Br5 Cs2 Li2 Na1 (P1, #1), uniaxial strain ∥ [100]: -1.5% by PBEsol+D3 => theoretical Eg (direct) 4.250 eV
BaAu3Ni2 (P6/mmm) by DFT (r2SCAN) => cell volume per atom 19.1 Å³/atom
Hf4SnS3Se7 (P3m1), -1.6% uniaxial strain along [1-100] by HSE06+D3 => mean transverse normal strain 0.245 %
Cl6 Lu1 Rb2 Tl1 (P4/mmm, #123) by DFT (PBEsol) => electron effective mass 0.84 m0
TiW7 (P4/mmm) by MS-PBEl => DOS within ~0.2 eV of EF 0.378 states/eV per atom
Pb1 Se1 Te1 Zn1 (P3m1, #156) by PET-OMAD-S (machine-learned potential) => min. optical phonon freq. at Γ (imag. as negative) 20.48 1/cm
C4H4I2ZnN2 (C2/c, #15) by rVV10 => electron effective mass 1.43 m0
LiHg2TlS4 (I-42m) by DFT (PBEsol) => hole effective mass mh* harmonically averaged over directions 0.213 m0, shear modulus (VRH average) 14.14 GPa, E_Hill 38.42 GPa, elastic stiffness c11 53.70 GPa, elastic stiffness c12 40.36 GPa
Hf1 Te4 W1 (Cm, #8) by r2SCAN+SOC (remark: doubtful: it includes the strain energy of another functional's geometry) => formation enthalpy -0.35 eV atom⁻¹
Cr6 Hf1 P4 (P-6m2, #187) by DFT (r2SCAN) => formation enthalpy -0.44 eV atom⁻¹
PtAgF6 (R-3), +1% uniaxial strain along [1-100] by DFT (r2SCAN) => DOS within ~0.2 eV of EF 1.013 states/eV per atom, elastic strain energy 0.009 meV/atom, uniaxial stress σ (positive in tension) 0.193 GPa
Ga13C2 (R-3m) by hybrid DFT (HSE06) => theoretical Eg 0.00 eV
Hf3Zr3PtLi (R3) by PET-OMat-S (machine-learned potential) (remark: without LO-TO splitting) => ω_max(Γ) 379 1/cm
B4 Co1 Cu3 Fe4 (Amm2, #38) by PET-OMat-S (machine-learned potential) => min. optical phonon freq. at Γ (imag. as negative) 112.1 1/cm
Ge1 Hf1 Ti1 (P-62m, #189), uniaxial strain ∥ [11-20]: +1% by DFT (r2SCAN) => cell volume per atom 17.7 Å³/atom
Zn4SbP3Br4 (Cm) by GAM (remark: doubtful: it includes the strain energy of another functional's geometry) => formation enthalpy -0.45 eV atom⁻¹
lanthanum bismuthide (LaBi) (P4/mmm, #123), under an applied pressure of 3 GPa by TM (remark: doubtful) => average Fermi velocity 3.693 10⁵ m/s
KLaSn2O6 (P4/mmm), +1.2% uniaxial strain along [100] by DFT (PBEsol) => electron effective mass 0.20 m0
Co3Ga (I4/mmm) by LDA+SOC => magnetization M 0.85 Bohr magnetons per atom
Fe7 Ir3 Ni3 Pd1 (P4mm, #99) by HISS (remark: doubtful: the run may have ended in a false, metastable or unconverged electronic or spin state) => highest spin moment of any atom 3.478 μB
Hf4 Ir1 Ni3 (R-3m, #166) by hybrid DFT (HSE06) => theoretical Eg 0.00 eV
Co2 Cu2 Mo1 Zr3 (P4mm, #99) by DFT (PBEsol) (remark: without LO-TO splitting) => ω_max(Γ) 244 1/cm
H6 Na1 Ru1 Sc1 (F-43m, #216) by RPA@r2SCAN (remark: doubtful: it includes the strain energy of another functional's geometry) => formation enthalpy -0.41 eV atom⁻¹
strontium metaniobate (SrNb2O6) (Pbcn, #60), with the lattice vectors of CaNb2O6 by DFT (PBEsol) (remark: doubtful) => hole effective mass mh* harmonically averaged over directions 2.102 m0